Task: estimate the an independent-particle absorption spectrum (r²SCAN+rVV10, shifted to G0W0's gap) result for MgTeCl6 in R3.
Answer: birefringence at 230 nm 2.645 and calculated height of the onset of absorption above the band gap 0.06 eV